Calculated properties

orthorhombic W₂NbHfC₄ (Cmmm) by r²SCAN+SOC -> E_f -0.34 eV per atom
orthorhombic silver dicyanamide (Pnma), -3% strain along the [001] axis, no transverse cell relaxation by DFT (PBEsol) (remark: without LO-TO splitting) -> highest Γ-point phonon frequency 2334 1/cm
AuNiIn (F-43m), on the lattice of AuAgIn by r2SCAN meta-GGA -> density of electronic states g(E) within roughly 0.2 eV on either side of the Fermi level 0.897 states/eV per atom, ⟨vF⟩ 4.597 10⁵ m/s, maximum atom-resolved spin moment 0.431 μ_B
orthorhombic Ir₃Cu (Cmmm) by DFT-LDA -> density of electronic states g(E) within roughly 0.4 eV on either side of the Fermi level 1.321 states/eV per atom